{"compound": "Sr4BiSbBr2", "space_group": "P2/m", "system": "1 + 1 superlattice", "method": "r2SCAN meta-GGA", "average volume per atom [Å³ per atom]": 37.5}
{"compound": "ScTlCu2O4", "space_group": "P-6m2", "system": "2 + 2 superlattice", "method": "DFT (PBEsol)", "electronic DOS in a window of about ±0.4 eV centered on the Fermi energy [states/eV per atom]": 0.483}